With PBEsol, we obtain for the band of the Rh-O stretch of O bonded to Mo and Rh (2 modes per cell) at the reacting site before the step MoO2Cl* → MoO2* + Cl* (earlier: MoO2Cl2 dissociates at its bond to Cl) on pristine Rh(111) slab (cell covering 1.0 square nanometres) (remark: not checked against measurements) an out-of-plane IR intensity per cell of 1.2 km/mol.